Mg5RhCu (P4/mmm, #123), keeping the Mg5RhAg lattice by TM -> DOS within ~0.2 eV of EF 0.434 states/eV per atom
Mo3Pt5 (P4/mmm, #123) by DFT-LDA -> DOS within ~0.2 eV of EF 0.736 states/eV per atom